compound	system	theory	remark	isotropic component of the germanium-73 hyperfine tensor [MHz]	⁷³Ge axial hyperfine parameter b (defined by A∥ = a + 2b) [MHz]
zinc-blende SiGe	pair made of a vacancy on the Si sublattice and B substituting for Si, an ordered alloy, charge 0, spin 1/2, about Cs symmetry, nucleus: Ge with 3 Si at 2.40 to 2.41 Å, with the most spin	r2SCAN on HSE06 geometries	the isotropic part lacks core polarization	-157	-18.3
alpha-quartz germanium(IV) oxide	B substituting for Ge, charge +1, spin 1, about C1 symmetry, nucleus: Ge with 4 O at 1.72 to 1.83 Å, 4.13 Å from the atom with the most spin	r2SCAN on HSE06 geometries	a lower, rearranged state exists; the isotropic part lacks core polarization	7.01	-0.11
germanium (Ge)	vacancy, at the measured lattice, charge -1, spin 1/2, about Cs symmetry, nucleus: Ge with 4 Ge at 2.46 to 2.53 Å, 5.75 Å from the atom with the most spin	r2SCAN on HSE06 geometries	probably depends on the cell's size; sensitive to the k-mesh; the isotropic part lacks core polarization	-16.1	-1.93